At the r²SCAN+D3(BJ) level, a sheet of LaAt3 [Cmcm] (2 layers) shows a hole mass (harmonic mean over directions) of 0.387 m_e.
At the DFT-LDA level, BiO$_{3}$Sr [R3] (remark: doubtful) shows a hole mass (harmonic mean over directions) of 6.574 m_e.
According to HSEsol, CsPbSe$_{3}$ [P$\bar{1}$] (remark: doubtful) has a hole mass (harmonic mean over directions) of 0.595 m_e.
At the r2SCAN meta-GGA level, Cl$_{6}$K$_{2}$NaY [R$\bar{3}$] (remark: doubtful) shows a hole mass (harmonic mean over directions) of 1.314 m_e.
According to LAK, H$_{6}$Mg$_{2}$Sr [P$\bar{3}$1m] (remark: doubtful) has a hole mass (harmonic mean over directions) of 0.997 m_e.
At the r2SCAN meta-GGA level, B$_{3}$O$_{15}$P$_{3}$Pb$_{2}$Sr [C2] (remark: doubtful) shows a hole mass (harmonic mean over directions) of 1.931 m_e.
At the r²SCAN+D3(BJ) level, a two-dimensional (2D) nanosheet of berndtite (tin(IV) sulfide) [P$\bar{3}$m1] (N = 3 layers) shows a hole mass (harmonic mean over directions) of 0.688 m_e.
According to r2SCAN meta-GGA, CdHgZn6Te7Se [Cm] has a hole mass (harmonic mean over directions) of 0.271 m_e and an energy of mixing from CdHgZn6Te8 and CdHgZn6Se8 in the Cm structure of 10.04 meV/atom.
At the r²SCAN+rVV10 level, Cd$_{4}$MgSe$_{2}$Te$_{3}$ [Cm] shows a hole mass (harmonic mean over directions) of 0.284 m_e.
According to optB88-vdW, HfS$_{6}$SnZr [R3] has a hole mass (harmonic mean over directions) of 0.946 m_e.
At the r2SCAN meta-GGA level, Bi$_{2}$Ca$_{5}$O$_{2}$ [P4/mmm] shows a hole mass (harmonic mean over directions) of 0.222 m_e, a shear modulus (Hill average) of 35.57 GPa, a Young's modulus (Hill average) of 87.89 GPa, an elastic constant C11 of 91.82 GPa, an elastic constant C12 of 53.84 GPa and an elastic constant C13 of 24.82 GPa.
At the r²SCAN+D3(BJ)-ATM level, AsSBr [P21/m] shows a hole mass (harmonic mean over directions) of 1.168 m_e.
According to vdW-DF-C09, a two-dimensional (2D) nanosheet of AgCNO [P2$_{1}$/m] (N = 2 layers) has a hole mass (harmonic mean over directions) of 1.326 m_e.
At the r2SCAN meta-GGA level, AsLi$_{2}$Se$_{4}$Tl [I$\bar{4}$2m] shows a hole mass (harmonic mean over directions) of 0.481 m_e, a shear modulus (Hill average) of 12.79 GPa, a Young's modulus (Hill average) of 32.99 GPa, an elastic constant C11 of 50.58 GPa, an elastic constant C12 of 27.00 GPa and an elastic constant C13 of 17.11 GPa.
According to r2SCAN meta-GGA, Cu$_{4}$S$_{5}$TeZr$_{2}$ [Cm] (remark: doubtful: the gap is so narrow that the bands may be inverted) has a hole mass (harmonic mean over directions) of 0.320 m_e.
At the vdW-DF-cx level, a sheet of FeWO4Cl [P4/nmm] (2 layers) (remark: not the ground state) shows a hole mass (harmonic mean over directions) of 2.745 m_e and a largest spin moment on one atom of 3.936 μB.
According to r2SCAN meta-GGA, NaAg2Bi3ZrS8 [C2/m] has a hole mass (harmonic mean over directions) of 0.252 m_e and an energy of mixing from Ag3Bi3ZrS8 and Na3Bi3ZrS8 in the R-3m structure of 3.582 meV/atom.
According to r²SCAN+D3(BJ), a two-dimensional (2D) nanosheet of indium sulphide [Pbam] (1 monolayer) has a hole mass (harmonic mean over directions) of 0.669 m_e.
At the SCAN+rVV10 level, GeO$_{4}$Si [Pmmm] shows a hole mass (harmonic mean over directions) of 1.294 m_e.
At the DFT-LDA level, a two-dimensional (2D) nanosheet of magnesium diiodide [R$\bar{3}$m] (1 monolayer) shows a hole mass (harmonic mean over directions) of 0.744 m_e.
At the AM05 level, Mg$_{2}$O$_{8}$SiSnZn$_{2}$ [C2/m] (remark: doubtful) shows a hole mass (harmonic mean over directions) of 1.488 m_e.
At the DFT-LDA level, a two-dimensional (2D) nanosheet of As$_{2}$GeTe$_{4}$ [R$\bar{3}$m] (N = 2 layers) shows a hole mass (harmonic mean over directions) of 0.388 m_e.
According to GGA-PBEsol, Cl$_{6}$K$_{3}$Y [R$\bar{3}$] (remark: doubtful) has a hole mass (harmonic mean over directions) of 1.473 m_e.
At the GGA-PBEsol level, Bi$_{4}$NiPtRu$_{2}$Ti$_{4}$ [I$\bar{4}$] shows a hole mass (harmonic mean over directions) of 0.664 m_e and an energy of mixing from Ti2RuNiBi2 and Ti2RuPtBi2 in the I-42d structure of -0.420 meV/atom.
According to GGA-PBEsol, Al$_{3}$As$_{3}$In$_{2}$P$_{2}$ [Imm2] has a hole mass (harmonic mean over directions) of 0.204 m_e, a shear modulus (Hill average) of 35.43 GPa, a Young's modulus (Hill average) of 91.02 GPa, a Poisson's ratio (Hill average) of 0.285 and a Vickers hardness (empirical estimate) of 5.350 GPa.
At the r2SCAN meta-GGA level, Ba$_{3}$La$_{4}$O$_{9}$ [R3] (remark: doubtful) shows a hole mass (harmonic mean over directions) of 2.258 m_e.
According to SG4, AuGaMg$_{2}$Se$_{4}$ [I$\bar{4}$2m] (remark: doubtful) has a hole mass (harmonic mean over directions) of 0.404 m_e.
At the vdW-DF-C09 level, Cl$_{6}$InTl [C2] (remark: doubtful) shows a hole mass (harmonic mean over directions) of 2.224 m_e.
According to LAK, Al6P2As3Sb [Pmm2] has a hole mass (harmonic mean over directions) of 0.331 m_e.
According to DFT-LDA, caesium hexafluorobromate [R$\bar{3}$] has a hole mass (harmonic mean over directions) of 2.551 m_e.
At the mBEEF level, AsCaHZn [R$\bar{3}$m] shows a hole mass (harmonic mean over directions) of 0.218 m_e.
According to vdW-DF3-opt1, HI$_{2}$K [I4/mcm] has a hole mass (harmonic mean over directions) of 0.692 m_e.